Simulation summary

GGA-PBEsol predicts that a (11-20) slab of ThHg2 (approximately 7 Å thick, with Zn on the outermost Hg sites) has a density of states within about 0.2 eV of the Fermi level of 1.067 states/eV per atom.
GGA-PBEsol predicts that a (100) film of TaW (about 11 Å thick, with Al for the outermost W) has a density of states within about 0.2 eV of the Fermi level of 0.675 states/eV per atom.
DFT-LDA gives SnSiTe (#129) a density of states within about 0.2 eV of the Fermi level of 0.471 states/eV per atom.
PW91 gives a (001)-oriented MoSi2-type Au2Al surface (8.7 Å thick film) a density of states within about 0.2 eV of the Fermi level of 0.305 states/eV per atom.
GGA-PBE gives a (010)-oriented CrB-type zirconium monosilicide surface (4.9 Å thick film) a density of states within about 0.2 eV of the Fermi level of 0.506 states/eV per atom.
PW91 predicts that a (11-20) slab of MgLu (approximately 10 Å thick, with Y on the outermost Lu sites) has a density of states within about 0.2 eV of the Fermi level of 1.451 states/eV per atom.
GGA-PBEsol predicts that the (001) surface of C49 TiSi2 (Cmcm) (8.9 Å film) has a density of states within about 0.2 eV of the Fermi level of 0.346 states/eV per atom.
r²SCAN gives a (100)-oriented Ti2SeS surface (#44) (10.0 Å thick film) a density of states within about 0.2 eV of the Fermi level of 0.546 states/eV per atom.
r²SCAN gives L12 La3In a density of states within about 0.2 eV of the Fermi level of 1.287 states/eV per atom and a mean Fermi velocity of 3.097 10⁵ m/s.
AM05 predicts that Nb2W2Mo (#12) has a density of states within about 0.2 eV of the Fermi level of 0.507 states/eV per atom.
GGA-PBEsol gives a (11-20)-oriented NiCu2Al surface (#166) (6.5 Å thick film) a density of states within about 0.2 eV of the Fermi level of 0.616 states/eV per atom.
DFT-LDA predicts that a (110)-oriented TiGeSi surface (#22) (4.2 Å thick film) has a density of states within about 0.2 eV of the Fermi level of 0.570 states/eV per atom.
GGA-PBE predicts that a (001)-oriented AuInSn surface (#12) (11.6 Å thick film) has a density of states within about 0.2 eV of the Fermi level of 0.453 states/eV per atom.
GGA-PBE gives HfZrN2 (P-6m2) a density of states within about 0.2 eV of the Fermi level of 0.250 states/eV per atom and a mean Fermi velocity of 6.470 10⁵ m/s.
GGA-PBE predicts that a (001)-oriented B20 manganese monosilicide surface (6.8 Å thick film) has a density of states within about 0.2 eV of the Fermi level of 0.598 states/eV per atom, a spin polarisation near the Fermi level of -33.02 % and a largest spin moment on one atom of 2.729 μB.
GGA-PBE gives a (001)-oriented face-centered tetragonal indium surface (11.6 Å thick film) a density of states within about 0.2 eV of the Fermi level of 0.586 states/eV per atom.
GGA-PBEsol predicts that a (010)-oriented FeNiB2 surface (#26) (7.8 Å thick film) has a density of states within about 0.2 eV of the Fermi level of 0.636 states/eV per atom, a spin polarisation near the Fermi level of -32.35 % and a largest spin moment on one atom of 1.141 μB.
GGA-PBE predicts that a (11-20)-oriented CoNiSi4 surface (#166) (3.8 Å thick film) has a density of states within about 0.2 eV of the Fermi level of 0.502 states/eV per atom.
GGA-PBE predicts that a (001)-oriented rock salt tantalum monocarbide surface (17.9 Å thick film) has a density of states within about 0.2 eV of the Fermi level of 0.331 states/eV per atom.
GGA-PBEsol predicts that WTi3C4 (#166) has a density of states within about 0.2 eV of the Fermi level of 0.271 states/eV per atom.
DFT-LDA predicts that the (111) surface of IrSi2 (Fm-3m) (13.1 Å film) has a density of states within about 0.2 eV of the Fermi level of 0.469 states/eV per atom.
r²SCAN predicts that rhenium (#194) has a density of states within about 0.2 eV of the Fermi level of 0.693 states/eV per atom and a mean Fermi velocity of 5.385 10⁵ m/s.
GGA-PBEsol gives a (11-20) slab of vanadium mononitride (slab thickness of about 8 Å) (remark: doubtful) a density of states within about 0.2 eV of the Fermi level of 0.625 states/eV per atom.
optB86b-vdW gives the (11-20) surface of TiMoC (P3m1) (7.5 Å film) a density of states within about 0.2 eV of the Fermi level of 0.770 states/eV per atom.